DFT results

We ran LDA on D019 WCo3 [P63/mmc] (-3% biaxial strain in the (0001) plane) and found that its total magnetic moment per atom is 0.01 μB per atom.
When Al5AsSb4 [R3m] (+2% strain applied along the [1-100] axis) is calculated with HSE06, the cell length a is 4.354 angstrom, the unit-cell parameter c is 52.45 angstrom, the crystallographic density Dx is 4.085 g/cm³, the average nearest-neighbor distance is 2.610 angstrom, the shortest As–neighbor distance in the first coordination shell is 2.472 angstrom and the longest As–X distance (X = first-shell neighbor) is 2.614 angstrom.
When LiZrPtGa [F-43m] (+3% biaxial strain in the (001) plane) is calculated with LAK, the strain energy per atom is 16.29 meV atom⁻¹ and the ⟨σ∥⟩ (tension positive) is 5.037 GPa.
We ran r2SCAN on Mn5W [C2/m] (remark: doubtful: the cells may be in different spin or electronic states, so their differences needn't come from the stated change) and found that its density of states within about 0.2 eV of the Fermi energy is 0.865 states/eV per atom, its spin polarisation near the Fermi level is 28.74 % and its maximum local spin moment is 2.603 Bohr magnetons.
When RuZr2 [I4/mmm] is calculated with HSE06, the theoretical band gap Eg is 0.00 eV.
When AlCu3 [R-3m] is calculated with EAM (force field), the atomic volume is 13.3 Å3/atom.
We ran PBEsol on Ti2IrNi3 [R-3m] and found that its compression modulus is 224 GPa.
When NiSnIn [Imma] is calculated with HSE06 (remark: doubtful: it includes the strain energy of another functional's geometry), the E_form is -0.08 eV atom⁻¹.